Computed values

PbAg2GeO4 (I222), at 16 GPa by DFT-PBEsol -> hole mass (harmonic mean over directions) 0.755 m_e
N2O (Pnma, #62), at 4 GPa by rev-vdW-DF2 (remark: doubtful) -> hole mass (harmonic mean over directions) 2.967 m_e
C18H16N4O2 (P-1, #2), at 2 GPa by GLLB-SC -> hole mass (harmonic mean over directions) 3.740 m_e
C2Sb2O6S2 (C2/c, #15), at 6 GPa by HSE12s (remark: doubtful) -> hole mass (harmonic mean over directions) 0.926 m_e
cubic AlN (F-43m, #216), at 6 GPa by DFT (LDA) (remark: doubtful) -> hole mass (harmonic mean over directions) 0.705 m_e
NiAs-type MgTe (P63/mmc, #194), +2% uniaxial strain along [11-20] by DFT (LDA) -> hole mass (harmonic mean over directions) 0.273 m_e
C14H22CuN4 (P-1, #2) by DFT (LDA) (remark: doubtful) -> hole mass (harmonic mean over directions) 7.008 m_e
Fr2NiH4 (I4/mmm, #139), at 1.5 GPa by DFT (r2SCAN) (remark: doubtful) -> hole mass (harmonic mean over directions) 6.558 m_e
CsY2H7 (Cmmm, #65) by DFT-PBEsol -> hole mass (harmonic mean over directions) 0.601 m_e
monoclinic SrBiO3, +3% biaxial strain in the (010) plane by DFT-PBEsol (remark: doubtful) -> hole mass (harmonic mean over directions) 1.025 m_e
C10H8As3O6V (C2) by rVV10 (remark: doubtful) -> hole mass (harmonic mean over directions) 4.238 m_e
C6H6N2O2Te (P-1, #2) by r²SCAN+D3(BJ) -> hole mass (harmonic mean over directions) 2.172 m_e
C22H12S4 (P-1), at 1 GPa by HSE06+D3 (remark: doubtful: two programs disagree under rVV10) -> hole mass (harmonic mean over directions) 3.450 m_e
C16H12Se2 (P21/c) by DFT (LDA) (remark: doubtful) -> hole mass (harmonic mean over directions) 5.224 m_e
C2H6Mg (P21/c, #14) by r²SCAN+D3(BJ) (remark: doubtful) -> hole mass (harmonic mean over directions) 2.542 m_e
Br (Cmce, #64), at 1 GPa by r²SCAN+rVV10 (remark: doubtful) -> hole mass (harmonic mean over directions) 2.517 m_e
YAgSeTe (R-3m, #166), on the lattice of LaAgSeTe by DFT-PBEsol -> hole mass (harmonic mean over directions) 0.727 m_e
C10H6N4O4 (Fmmm, #69) by v2-sregTM (remark: doubtful) -> hole mass (harmonic mean over directions) 1.839 m_e
Nb2O5 (Pmma, #51), +2% biaxial strain in the (001) plane by r²SCAN+rVV10 -> hole mass (harmonic mean over directions) 1.864 m_e
TaVO5 (Pmc21, #26) by DFT (LDA) (remark: doubtful) -> hole mass (harmonic mean over directions) 6.517 m_e
CsRbAgSb (P21/m, #11) by hybrid DFT (HSE06) (remark: doubtful) -> hole mass (harmonic mean over directions) 2.074 m_e
KNCO (R3m) by DFT (r2SCAN) (remark: doubtful) -> hole mass (harmonic mean over directions) 2.765 m_e
CH8N4O4S (P-1) by vdW-DF2 (remark: doubtful) -> hole mass (harmonic mean over directions) 6.948 m_e
CH7N7O4 (Pc, #7), +2.4% biaxial strain in the (001) plane by r²SCAN+D3(BJ) (remark: doubtful) -> hole mass (harmonic mean over directions) 4.862 m_e